First-principles data

DFT-r2SCAN gives the a-Al₂O₃/AuTi interface (remark: a learned potential made the glass) a vacuum WF of the gate electrode with the dielectric removed of 3.903 eV and an unrelaxed work of adhesion of 1.943 J/m².
r2SCAN+rVV10 predicts that the Mg-ended KMgF₃(001) (cubic perovskite type)–Pd(111) interface has an interface distance d_int of 2.62 Å.
r2SCAN+rVV10 predicts that a film of Pt(100) on PdSe₂(001) (remark: this method failed a lab check: work of separation) has an interfacial work of separation of 1.77 J/m².
r2SCAN+rVV10 with HSE06 band edges gives Co(0001) on ZrO2(101) (tetragonal zirconia structure) a Schottky barrier height for electrons of 1.96 eV.